Q: What does mBJ give for LaScAl2O6 (P4/mmm) (strained +1.5% in shear between [100] and [001])?
A: The conduction-band effective mass is 1.29 m₀.

Q: What does PBEsol give for SrSc2HfO6 (P4/mmm)?
A: The conduction-band effective mass is 0.61 m₀.